CdPt2 in P-3m1 (at the lattice parameters of Pt2Ag) was studied in GGA-PBEsol, where its density of states within about 0.2 eV of the Fermi level equals 0.498 states/eV per atom, its mean Fermi velocity equals 6.833 10⁵ m/s, its Drude plasma energy (mean over directions) equals 6.702 eV, its Drude plasma energy (in the basal plane) equals 7.519 eV, its Drude plasma energy (along c) equals 4.656 eV and its resistivity times mean free path, ρλ (mean over directions) equals 8.350 10⁻¹⁶ Ω m².
TiTa2Mo6 in P-31m was studied in HSE, where its density of states within about 0.2 eV of the Fermi level equals 0.520 states/eV per atom.
Cd4STe3 in P3m1 was studied in PBEsol+D3(BJ), where its energy of formation equals -0.34 eV/atom.
Within HSE, Al3Ga2O8 in C2/m is found to have a computed band gap of 0.00 eV.
NbS2 in R-3m was studied in r2SCAN+rVV10+SOC, where its density of states within about 0.2 eV of the Fermi level equals 0.613 states/eV per atom.
Within r2SCAN+SOC, AlInPSb in P3m1 (at the lattice parameters of InAlAsSb) (remark: doubtful: the gap is so narrow that the bands may be crossed or inverted) is found to have a computed smallest direct gap of 0.095 eV.
Within HSE, Pt2TiSe4Te2 in P-3m1 (remark: doubtful: it includes the strain energy of another functional's geometry) is found to have an energy of formation of -0.71 eV/atom.
AlMgPt6 in Fm-3m was studied in HSE, where its bulk modulus equals 229 GPa.
KRbAl2S4 in Pm was studied in GGA-PBEsol, where its highest zone-centre vibration of the computed cell equals 531.2 cm⁻¹.
Within GGA-PBEsol, Zr2SrCa2O7 in I4/mmm is found to have a mean electron mass of 0.51 m_e.
Within PET-OMAD-S (machine-learned potential), orthorhombic Ag2Se (remark: without LO-TO splitting) is found to have a top optical phonon of 186 cm-1.
Within AM05, BSi2P in I-42d (pressurized to 8 GPa) is found to have a volume of 14.2 Å³/atom.